First-principles data

compound	case	method	remark	lower bound on log₁₀ of the uptake rate on bare Si relative to that on dried SiO₂ (T = 400 °C)	lower bound on log₁₀ of the uptake rate on bare Si relative to that on dried SiO₂ (T = 500 °C)	lower bound on log₁₀ of the uptake rate on bare Si relative to that on dried SiO₂ (T = 600 °C)	upper bound of the log10 uptake rate on bare silicon relative to dried SiO₂ at 400 °C	upper bound of the log10 uptake rate on bare silicon relative to dried SiO₂ at 500 °C	upper bound of the log10 uptake rate on bare silicon relative to dried SiO₂ at 600 °C
bare Si(100), with buckled dimers (p(2×2)) versus dried amorphous SiO2, with strained, exposed Si and 1.4 free OH per nm²	initial uptake of SiHCl3 with no inhibitor, precursor pressure at the surface 10 Pa	transition-state theory on HSE06-D3(BJ)//r2SCAN+rVV10 (no better than guessing on published processes)	r2SCAN+rVV10 missed its lab check on sticking probabilities; first steps on ideal surfaces, not a film's selectivity; one patch of a glass that a learned potential made; the limits are for a further step that takes 1 s or no time; the slab has a lower form; this approach missed its lab check on selectivity; uptake on dried SiO2 may be too high	1.5	1.4	1.1	4.2	4.8	4.2